DFT results

With scalar-relativistic LDA, we obtain for the Cu + Sb system (two neutral atoms in free space) (state: lowest found, energy reference: free atoms) (remark: not checked against measurements) an E_int at R = 1.3 Å of 37.19 eV, an E_int at R = 1.4 Å of 22.50 eV, an E_int at R = 1.5 Å of 13.13 eV, an E_int at R = 1.6 Å of 7.074 eV, an E_int at R = 1.8 Å of 0.636 eV and an E_int at R = 2 Å of -1.930 eV.

Calculations on the He + Ag system (two neutral atoms in free space) (state: lowest found, energy reference: free atoms) with scalar-relativistic ωB97M-V (remark: not checked against measurements) yield an E_int at R = 0.7 Å of 71.11 eV, an E_int at R = 0.8 Å of 44.26 eV, an E_int at R = 0.9 Å of 28.00 eV, an E_int at R = 1 Å of 17.82 eV, an E_int at R = 1.1 Å of 11.40 eV and an E_int at R = 1.2 Å of 7.356 eV.